Crystal; Space group; Theory; Density of states within about 0.2 eV of the Fermi level [states/eV per atom]
ScAgSn; F-43m; PBEsol; 0.147